{"compound": "Zn3Mg2Sr", "space_group": "No. 63", "method": "DFT (r2SCAN)", "calculated band gap [eV]": 0.00}
{"compound": "K2In2Te3", "space_group": "C2/m", "method": "r²SCAN+rVV10", "enthalpy of formation [eV/atom]": -0.88}
{"compound": "RhB", "space_group": "P63/mmc", "method": "DFT-PBEsol", "phonon-limited electrical resistivity at 300 K in the lowest-resistivity direction [μΩ-cm]": 5.63, "ratio of the resistivity along the least conductive direction to that along the most conductive": 1.55, "phonon-limited electrical resistivity at 77 K from the Ziman formula [μΩ-cm]": 0.86, "temperature coefficient of resistivity (TCR) due to electron-phonon scattering at 300 K [% per K]": 0.412, "τ_Drude(300 K) [fs]": 28.7, "plasma frequency (PBEsol) [eV]": 4.81}
{"compound": "AuCu I", "method": "DFT (r2SCAN)", "calculated band gap [eV]": 0.00}
{"compound": "Sn2Be2AsP3", "space_group": "No. 5", "method": "hybrid DFT (HSE06)", "calculated band gap [eV]": 1.45}
{"compound": "NbHfC2", "space_group": "No. 141", "method": "DFT (r2SCAN)", "enthalpy of formation [eV/atom]": -0.87}
{"compound": "M'-TaLuO4", "method": "hybrid DFT (HSE06)", "calculated minimum direct energy gap [eV]": 6.11}
{"compound": "Lu2RaO4", "space_group": "No. 63", "method": "PBE0, of the electrons alone, at long wavelengths", "optical anisotropy Δn": 0.059, "index of refraction (n)": 1.972}
{"compound": "CaAg2Te2", "space_group": "P-3m1", "method": "strained cells' levels (r²SCAN, without spin-orbit coupling)", "deformation potential constant for holes [eV]": 1.7}
{"compound": "GaLaBaO4", "space_group": "No. 19", "method": "hybrid DFT (HSE06)", "calculated minimum direct energy gap [eV]": 5.70, "calculated SOC-corrected band gap [eV]": 5.68, "volumetric mass density [g/cm3]": 6.35, "decomposition energy (negative if stable) [meV per atom]": -1}
{"compound": "Al3MgNa", "space_group": "No. 119", "system": "(112) surface plane", "method": "DFT (r2SCAN)", "γ_surf [J/m2]": 0.64}
{"compound": "NbO5As", "space_group": "No. 85", "method": "G0W0 with spin-orbit coupling", "calculated band gap [eV]": 5.48}
{"compound": "LaMnN2", "space_group": "Pmmn", "method": "hybrid DFT (HSE06)", "calculated minimum direct energy gap [eV]": 1.27}
{"compound": "Sm2Fe4Co13", "space_group": "R3m", "method": "DFT (r2SCAN)", "G [GPa]": 55, "Young's modulus (Y) [GPa]": 147}
{"compound": "FeTcLa2Si2", "space_group": "No. 115", "method": "DFT (r2SCAN)", "calculated band gap [eV]": 0.00}
{"compound": "Ag3CsTe2", "space_group": "No. 12", "method": "r²SCAN+rVV10", "magnetization M [Bohr magnetons per atom]": 0.00}
{"compound": "LaSc3S6", "space_group": "P21/m", "system": "(20-1) surface", "method": "r²SCAN+rVV10", "γ_surf [J/m2]": 0.81}
{"compound": "SbTe2", "space_group": "No. 164", "system": "(01-11) surface plane", "method": "r²SCAN+rVV10", "γ_surf [J/m2]": 0.29}
{"compound": "ZnMg5O6", "space_group": "No. 12", "method": "r²SCAN+U", "magnetization M [Bohr magnetons per atom]": 0.00}
{"compound": "AuRb2I4", "space_group": "No. 55", "method": "DFT (r2SCAN)", "volume per atom [Å³/atom]": 45.8}
{"compound": "Al3BC3", "space_group": "No. 194", "method": "DFT (r2SCAN)", "enthalpy of formation [eV/atom]": -0.21}
{"compound": "Ta3TiB8", "space_group": "No. 191", "method": "Eliashberg theory (on r²SCAN's linear response, with PBEsol's spin-orbit correction)", "Sommerfeld constant from r2SCAN with any spin-orbit coupling correction included [mJ/(mol K²)]": 11.15, "anisotropic Eliashberg T_c (r2SCAN, with any spin-orbit correction) [K]": 3.5, "dimensionless e-ph coupling constant": 0.55, "r2SCAN superconducting transition temperature from isotropic Eliashberg theory including any spin-orbit correction [K]": 3.2, "spread of the SC gap Δ(k) over the FS (r2SCAN, incl. any SOC correction) [%]": 51, "clean-limit London penetration depth (r2SCAN, with any spin-orbit correction) [nm]": 34}
{"compound": "MgZn4Te5", "space_group": "I-4", "system": "temperature: 300, mass of: Mg, mass: 65.4", "method": "Boltzmann equation in the hybrid HSE06, with Mg's mass set to 65.4", "average κ_L at 300 K (HSE06 BTE, one element's mass modified) [W/m·K]": 12.72, "lattice thermal conductivity along the most conductive direction at 300 K from the Boltzmann transport equation (HSE06, atomic mass of one element changed) [W/m·K]": 12.86, "lowest directional κ_L at 300 K from the HSE06 phonon Boltzmann transport equation with one element's mass modified [W/m·K]": 12.44, "phonon thermal conductivity anisotropy (highest/lowest direction) at 300 K from the Boltzmann equation in HSE06, with mass substitution on one element": 1.03, "average κ_L without isotope scattering at 300 K (HSE06 BTE, one element's mass modified) [W/m·K]": 13.03, "mean frequency-normalised phonon broadening at 300 K from HSE06 Boltzmann transport with one element's atomic mass artificially changed [%]": 1.03}
{"compound": "PdLi2H2", "space_group": "No. 139", "system": "neutral H-site vacancy", "method": "r²SCAN with the RPA's correction", "RPA-corrected vacancy formation energy of the most electronegative element [eV]": 1.16}